## Sn₉Pb [C2], at 1 GPa
PBE+D3(BJ) results
density of states at the Fermi energy: 0.442 states/eV per atom

## AgSrSeH [P4/nmm], on the lattice of SrAgSeF
DFT-PBE results
theoretical minimum direct band gap: 1.059 eV

## AlCo₂O₄ [Imma]
DFT-PBEsol results
remark: not the ground state; doubtful: two programs disagree under PBEsol
largest single-site spin moment (m_max): 2.443 μ_B

## WAs2 [I4/mmm]
DFT-PBEsol results
lowest optical-branch frequency at the BZ center (negative for an imaginary mode): 129.2 cm-1